Calculations on AuBi5Ba6Cl30 (P-1) with HSEsol yield a mean atomic volume of 32 Å3/atom.
With DFT (r2SCAN), we obtain for CoSc3O6 (R-3) a formation energy per atom of -3.2 eV per atom.
Calculations on Ga2ZnGeAsP3 (P212121) with DFT (r2SCAN) yield a mean atomic volume of 21 Å3/atom.
Calculations on Ga3InTe4 (Pm) with hybrid DFT (HSE06) yield a theoretical direct gap Eg^dir of 1.55 eV and a theoretical E_gap with SO coupling of 1.47 eV.
With r²SCAN+rVV10, we obtain for Th2RbSb3 (P-3m1) a shear modulus of elasticity of 22 GPa and a Young's modulus E of 56 GPa.
Calculations on RhBO3 (R-3c) (start: r²SCAN) with G₀W₀@r²SCAN yield a smallest vertical quasi-particle gap at the G₀W₀ level with an r²SCAN reference of 2.69 eV and an Eg,dir − Eg (G0W0 on r2SCAN) of 0.03 eV.
Calculations on CdF2·H2O (P21) with hybrid DFT (HSE06) yield a theoretical band-gap energy of 5.7 eV.
Calculations on the (01-18) facet of Th2LaKTe4 (R-3m) with DFT (r2SCAN) yield a surface energy of 0.4 J/m^2.
With DFT (r2SCAN), we obtain for NiCo3Si8 (Pm-3m) a mean formation energy of a set of vacancies of 1.98 eV.
With DFT (r2SCAN), we obtain for Hg3Pt6CaB2 (P6/mmm) a formation energy per atom of -0.5 eV per atom.
With r²SCAN+rVV10, we obtain for Ge4Se3S (R3m) a bulk modulus B of 40 GPa.
With a search for surface states (r²SCAN), we obtain for Ba2(SO4)2·H2O (P31) (face: (1 1 0)) (remark: may differ on a face or cut of like energy) a theoretical total extent of surface states into the band gap of 0.63 eV, a theoretical extension of filled surface states into the gap from the valence band edge of 0.58 eV and a theoretical intrusion of empty surface bands into the bulk gap of 0.04 eV.
With rev-vdW-DF2, we obtain for Y4C2Se (R-3m) a theoretical band-gap energy of 0.0 eV.
Calculations on the (1 0 2) facet of Al2BeSiAs4 (I-42m) (slab: large) with the study of adsorption in HSE06+D4 (starting from r²SCAN's structures) yield a HSE06-D4 Ead of H of -0.25 eV.
With DFT (r2SCAN), we obtain for Co3Zn2 (P41212) a maximum local magnetic moment of 1.84 Bohr magnetons, a μ0M of 0.97 T, a magnitude of the spin polarisation of the Fermi-level density of states of 27 % and an energy change from FM to the most stable non-FM ordering of 117 meV per magnetic atom.
Calculations on 2H-NbSe2 (P63/mmc) (no spin) with r²SCAN+rVV10 yield a formation energy per atom of -1.0 eV per atom.